Simulation summary

Calculations on the (11-20) surface of Zn5S3Se2 (R3m) (7.7 Å film) with LDA yield an ionization potential (IP) of 6.18 eV.
With r2SCAN, we obtain for a sheet of 2H-WTe2 (1 layer) an ionization potential (IP) of 4.80 eV.
Calculations on the (010) surface of Hg5SeTe4 (Cm) (4.6 Å film) with PBE+D3(BJ) yield an ionization potential (IP) of 4.79 eV.
With r2SCAN+D3(BJ), we obtain for a sheet of monoclinic Ge5SiAsP5 (Cm, monoclinic) (1 layer) (remark: doubtful) an ionization potential (IP) of 5.93 eV.
With r2SCAN, we obtain for a sheet of BiSbTe3 an ionization potential (IP) of 5.25 eV.
With PW91, we obtain for a (11-20) film of ZnSiAsSb (about 8 Å thick (on the ordered crystal's own axes), with P for the outermost As) an ionization potential (IP) of 4.99 eV.
With HSE06@PBE, we obtain for the tetragonal CaC2(110) surface (8.1 Å film) an ionization potential (IP) of 5.80 eV.
With r2SCAN+D3(BJ), we obtain for a sheet of monoclinic Pt3HfS3Se5 (Pm, monoclinic) (1 layer) (remark: doubtful) an ionization potential (IP) of 5.62 eV.
Calculations on a sheet of monoclinic ordered In0.5Ga0.5Se (Cm, monoclinic) (4 layers) with r2SCAN+rVV10 (remark: doubtful) yield an ionization potential (IP) of 5.34 eV.
Calculations on the orthorhombic ZnHg2Te3(010) surface (Imm2, orthorhombic) (20.6 Å film) with HSEsol yield an ionization potential (IP) of 5.51 eV.
Calculations on the tetragonal BiCuOTe(100) surface (P4/nmm, tetragonal) (8.1 Å film) with PBE yield an ionization potential (IP) of 3.85 eV.
With HSE06@PBE, we obtain for the orthorhombic HfGeO4(100) surface (Cmmm, orthorhombic) (13.1 Å film) an ionization potential (IP) of 9.19 eV.
Calculations on the (11-20) surface of ZrSiC2 (R3m) (9.9 Å film) with HSE06@PBE yield an ionization potential (IP) of 3.99 eV.
Calculations on the trigonal AlIn2P2As(11-20) surface (P3m1, trigonal) (6.2 Å film) with HSE06@PBE yield an ionization potential (IP) of 5.74 eV.
Calculations on a sheet of GeSb2SeTe3 with PBEsol (remark: doubtful) yield an ionization potential (IP) of 4.37 eV.
Calculations on the (010) surface of GeZrO4 (Cmmm) (6.7 Å film) with r2SCAN yield an ionization potential (IP) of 7.82 eV.